Computed values

Ta7W (space group P-4m2) / revTPSS (remark: doubtful: it includes the strain energy of another functional's geometry) / mixing enthalpy (reference states: W and Ta, both in space group Pm-3n): 13.01 meV/atom
Sc2NO (space group C2/c) / DFT-PBEsol / N(E) within ~0.4 eV of EF: 0.256 states/eV per atom
TiMn2O6(10-10) surface (space group P-31m), slab thickness = 12.4 Å / PBEsol+DMFT (remark: not the ground state) / max. long-lived d moment (PM state): 2.890 Bohr magnetons / largest equal-time local magnetic moment of any d shell: 3.103 Bohr magnetons
CrFe2AlB4 (space group Pmmm), Zn substituting for Al, 1 in 4 / PBEsol+DMFT / max. long-lived d moment (PM state): 0.779 Bohr magnetons / largest equal-time local magnetic moment of any d shell: 1.874 Bohr magnetons
LiAlSe2(1 1 0) surface (space group I-42d), slab thickness = 6.2 Å / HSEsol / ionization potential (IP): 6.6 eV
AuGaS2 (space group R-3m), O_S center, 1 out of 14 / DFT-HSE06 / calculated widest band gap in the vicinity of the Fermi level: 1.651 eV / calculated E_LUMO − E_HOMO: 1.651 eV
BaTiO3 (space group C222_1), Se_O center (site 3 of 5), 1 out of 18 / DFT-HSE06 / calculated widest band gap in the vicinity of the Fermi level: 2.052 eV / calculated E_LUMO − E_HOMO: 2.052 eV; vs experimental value: undoped BaTiO3 (tetragonal, P4mm): band gap = 3.2 eV
L12 YbIn3 / DFT-HSE06 (remark: doubtful: it includes the strain energy of another functional's geometry) / formation energy: -0.4 eV atom⁻¹
CuBO2(1 1 0) surface (space group I-42d), slab thickness = 6.1 Å / HISS / conduction band minimum below the vacuum level: 2.4 eV
Ti2Nb5Mo(1 0 0) surface (space group I4/mmm), slab thickness = 11.4 Å / SOGGA / electron work function: 4.6 eV
rutile GeO2(1 0 0) surface (space group P4_2/mnm), slab thickness = 8.9 Å / rigid-ion Morse (force field) / surface formation energy: 2.1 J/m^2
TaWGe2Si2(1 1 0) surface (space group P4/mmm), slab thickness = 6.9 Å / DFT-PBEsol / N(E) within ~0.2 eV of EF: 0.772 states/eV per atom